We ran r²SCAN+rVV10 on Zr replacing Ta (ZrTa) (next to 12 Co and 4 Ta) in TiTa₃Co₈ (space group P-4m2) (site fraction 1/6) and found that its substitution energy is -0.09 eV.
When BaPt₂As₂ (space group I4/mmm) is calculated with mBEEF, the density of states within about 0.4 eV of the Fermi level is 0.442 states/eV per atom.
When Sc₃C₂Sb (space group P6₃/mmc) is calculated with GGA-PBEsol, the density of states within about 0.4 eV of the Fermi level is 0.521 states/eV per atom.
We ran GGA-PBEsol on the (110) surface of AuAg8 (space group I4/mmm) (18.2 Å film) and found that its work function is 4.43 eV.
We ran PET-OMat-S (machine-learned potential) on YCu₄Al₂ (space group I4/mmm) and found that its volume is 15.0 Å³/atom.
When Nb₂RuCo₃ (space group P6₃/mmc) is calculated with GGA-PBEsol, the bulk modulus is 264 GPa.
We ran PET-OMAD-S (machine-learned potential) on MgAu4CuAl2 (space group R-3m) and found that its shear modulus (Hill average) is 22.30 GPa, its Young's modulus (Hill average) is 63.02 GPa, its elastic constant C11 is 180.0 GPa, its elastic constant C12 is 103.4 GPa, its elastic constant C13 is 85.89 GPa and its elastic constant C33 is 177.0 GPa.
When a sheet of Sc2S2BrI (space group Pmm2) (2 layers) is calculated with DFT-LDA, the hole mass (harmonic mean over directions) is 0.338 m_e.